Crystal, Symmetry, Case, Theory, Scalar surface stress ½ Tr f (positive if tensile) [N/m]
SrMg5Ga2 (011) surface, No. 71, half a plane of Sr termination above Mg, r2SCAN meta-GGA, 0.2
V2W5 (112) surface, No. 12, V2W5 termination above V2W5, r2SCAN meta-GGA, 4.6
Pr5Sn3 (10-11) surface, No. 193, "half a plane of Pr termination above Sn, Pr, PrSn, Pr, Sn and 2 Pr", r2SCAN meta-GGA, 0.8
Y3Ag4Sn4, Immm, "(100) surface, ending in Y3Ag4Sn4 over Y3Ag4Sn4", r2SCAN meta-GGA, 1.1
TaWO4 (010) surface, No. 65, O termination above TaWO2, r²SCAN+U, 0.6
TmPtAl (100) surface, No. 62, Tm termination above Al, r2SCAN meta-GGA, 1.5
dihafnium nitride (010) surface, No. 58, half a plane of N termination above Hf, r2SCAN meta-GGA, 0.7
CdBeS2 (102) surface, No. 122, S termination above Cd2Be2S2, r2SCAN meta-GGA, 0.1
Mg2InGa2, P4/mbm, "(210) surface, ending in half a plane of In over Ga", r2SCAN meta-GGA, 0.9
TiCoAs (100) surface, No. 62, Ti termination above Co, r2SCAN meta-GGA, -3.4
Ti3Sn (110) surface, No. 221, half a plane of Ti termination above TiSn, r2SCAN meta-GGA, 1.1
D8m pentavanadium trisilicide (101) surface, -, V termination above Si, r2SCAN meta-GGA, 0.6
RbSc3F10, Pmma, "(001) surface, ending in half a plane of Sc over Rb", r2SCAN meta-GGA, 0.2
LiNbWO6 (001) surface, No. 113, Li termination above 2 O, r2SCAN meta-GGA, 0.7
inverse spinel zinc orthostannate (110) surface, No. 74, half a plane of Zn termination above ZnSnO4, r2SCAN meta-GGA, 0.7
Rh6GaAl5 (021) surface, No. 65, half a plane of Ga termination above Rh, r2SCAN meta-GGA, 2.0